Simulation summary

AlN(0001), with NH2 on three in four of the top Al atoms and NH3 on the rest, etch step *Al + *NH2 + HF(g) + NH3(g) → *Al-F + NH3(g) + NH3(g) (HF turning NH2 into NH3, with NH3 as the proton's relay), 1.00 nm² cell by rev-vdW-DF2//r2SCAN+rVV10 (remark: not checked against measurements; includes a rearrangement after desorption; the polar slab has an unscreened field) → desorption energy of both gaseous products -2.02 eV
Si(111) covered by 1 ML H (one per top Si atom), etch step (*Si)SiF3 + HF(g) + H2O(g) → *SiH + H2O(g) + SiF4(g) (HF breaking the last Si-Si back bond, with H2O as the proton's relay; once the site has reacted with 2 HF), simulation cell with a 1.15 nm² cross-section parallel to the surface by HSE06-D3(BJ)//r2SCAN+rVV10 (remark: not checked against measurements; a better way to the gas may need less; the product probably lies well above its usual form) → desorption energy of both gaseous products 0.54 eV